{"formula": "Ti2NbVO8", "sg": "No. 71", "case": "under biaxial strain of -2.4% in the (010) plane", "xc": "WC", "magnetization M [Bohr magnetons per atom]": 0.16}
{"formula": "MnFePtCo9", "sg": "P3m1", "case": "+1% biaxial strain in the (0001) plane", "xc": "DFT-PBE", "magnetization M [Bohr magnetons per atom]": 1.75}